DFT results

| formula | system | functional | Voronoi spin population of the atom [electrons] | site-projected net spin of s character (PAW sphere) [electrons] | net p-electron spin within the atom's projector augmented-wave sphere [electrons] |
|---|---|---|---|---|---|
| c-silicon | pair made of a monovacancy and substitutional indium, charge -1, spin 1, about D3d symmetry, nucleus: Si with 4 Si at 2.36 to 2.38 Å, 3.94 Å from the atom with the most spin, mean of 6 alike | HSE | 0.013 | 0.001 | 0.005 |